cubic Mo-Fe compound MoFe5 (#216); r2SCAN; log moment slope with log volume: 1.22; hydrostatic bulk modulus: 150 GPa